First-principles data

transition-state theory on r²SCAN+rVV10 (no better than guessing on published processes) predicts that the initial uptake of tricarbonyl(2,3-dimethylbutadiene)ruthenium after the inhibitor aniline (100 Pa; a full layer wherever it stays) on pristine Ru(0001) against a methylated amorphous SiO$_2$ model of SiOCH bearing 2.8 Si-CH$_3$ and 1.4 OH groups per nm² (precursor at 10 Pa) (remark: this method missed its lab check on sticking probabilities; first steps on ideal surfaces, not a film's selectivity; one patch of a glass that a learned potential made; the slab may have a lower form; this approach missed its lab check on selectivity; uptake on Ru(0001) may be too high; uptake on SiOCH is rough) has a log10 of the ratio of the uptake rate on Ru(0001) to that on SiOCH at 150 °C of 13.3.